Q: What does r²SCAN give for Zr3Pt2N2 in R-3m?
A: The highest magnetic moment on any atom is 0.14 μ_B, the μ_0M_s is 0.10 T, the absolute value of the spin polarization at E_F is 17 % and the energy of the lowest non-ferromagnetic order relative to the ferromagnetic state is 4.7 meV per magnetic atom.

Task: estimate the r²SCAN+U result for CuAl3O6 in C2.
Answer: ρ 4.57 g/cm3 and decomposition energy (negative if stable) 55 meV atom⁻¹

Task: estimate the r²SCAN result for the point defect B_i in CaPd4Al in P6/mmm.
Answer: E_b of one added B atom -0.87 eV, volume occupied by a single inserted B atom 14.2 Å³ and change in total magnetization of the cell upon insertion of one B atom 0.00 μ_B

Task: estimate the HSE06 result for Li2ZnGe5 in I-42d.
Answer: calculated energy gap 0.6 eV

Q: What does r²SCAN give for the (001) surface plane of Ti6Ru6OsAl in C2/m?
A: The surface energy per unit area is 3.0 J m⁻².

Task: estimate the r²SCAN result for CuSc4Nb5O20 in P2/c.
Answer: shear modulus μ 69 GPa and Young's modulus 184 GPa

Task: estimate the r²SCAN+rVV10 result for the (001) surface plane of KAl6O2N5 in P-4m2.
Answer: ionization potential (IP) 1.0 eV

Q: What does r²SCANh give for Ca7AgZn8O16 in Pmn2_1?
A: The mean atomic volume is 12 Å³/atom.

Q: What does r²SCAN give for ordered HfGe0.5Si0.5As in P-4m2?
A: The net spin moment is 0.0 μ_B/atom.

Task: estimate the r²SCAN result for RbBa3Ir6O19 in P2_1.
Answer: E_form -1.4 eV per atom

Task: estimate the r²SCAN result for the (010) surface plane of Ba4SrAs4 in Cmce.
Answer: surface energy per unit area 0.6 J m⁻²

Task: estimate the r²SCAN+rVV10 result for anti-CdCl2-type diyttrium carbide.
Answer: highest magnetic moment on any atom 0.02 μ_B, μ_0M_s 0.05 T and absolute value of the spin polarization at E_F 6 %